Simulation summary

NbB (I41/amd), (114) surface; DFT (r2SCAN); surface formation energy: 3.23 J/m^2